DFT results

trigonal Ti<sub>2</sub>Nb<sub>2</sub>S<sub>7</sub> [P3m1] by DFT-r2SCAN (remark: the magnetic order is undecided) => largest atomic magnetic moment 0.58 μ_B, μ<sub>0M</sub> 0.18 T, absolute spin polarisation at the Fermi level 24 %, energy gain of the FM state over the most stable alternative spin configuration 0.0 meV per magnetic atom